First-principles data

P2H4S2 (C2/c, no. 15) by r2SCAN+D4 → theoretical density 1.53 g cm⁻³, energy relative to competing phases 110 meV atom⁻¹
CuAlSiTe4 (I-4, no. 82) by r2SCAN+rVV10 → magnetic moment 0.00 μ_B/atom
Tl2ScTa3O10 (Cm, no. 8) by r²SCAN → magnetic moment 0.00 μ_B/atom
Li5NiSb2 (P-4m2, no. 115) by r²SCAN → E_form -0.56 eV per atom
Li2BaGeSe4 (I-42m, no. 121) by r2SCAN+rVV10 → magnetic moment 0.00 μ_B/atom
GdBiTe3 (R3m, no. 160) by r²SCAN → magnetic moment 0.00 μ_B/atom
GdBiSe3 (R3m, no. 160) by r2SCAN+rVV10 → theoretical density 6.92 g cm⁻³, energy relative to competing phases 54 meV atom⁻¹, atomisation energy per atom 4.24 eV per atom
LiYBiSb (P4/nmm, no. 129), spin polarisation off by r²SCAN → G 32 GPa, Young's modulus 79 GPa
PbI2 (lead iodide) (Pnma, no. 62) by r2SCAN+rVV10 → computed energy band gap 2.56 eV; vs observed: PbI2 (P-3m1): band gap 2.34 eV (298 K)
Cs2HfTe3 (C2/c, no. 15), spin polarisation off by GGA-PBE → theoretical density 4.91 g cm⁻³, atomisation energy per atom 3.55 eV per atom
Er(OH)3 (erbium hydroxide) (P63/m, no. 176) by r²SCAN → E_form -2.12 eV per atom; vs observed: formation enthalpy -326.8 kcal/mol (298 K)
cesium silver bismuth bromide double perovskite by DD-RSH-CAM with spin-orbit coupling → computed excess of the smallest direct bandgap over the fundamental bandgap at the DD-RSH-CAM level 0.64 eV
Pa3Sb4 (I-43d, no. 220) by r²SCAN → E_form -0.66 eV per atom
TaCo2Be (Fm-3m) by GGA-PBE → largest atomic magnetic moment 0.55 Bohr magnetons, μ0M 0.24 T, Fermi-level spin polarization magnitude 76 %, min(E_non-FM) − EFM 3 meV per magnetic atom
KCu6As3 (Cm) by r²SCAN → magnetic moment 0.00 μ_B/atom
rock-salt ScSb (Fm-3m), no spin by r²SCAN → G 41 GPa, Young's modulus 103 GPa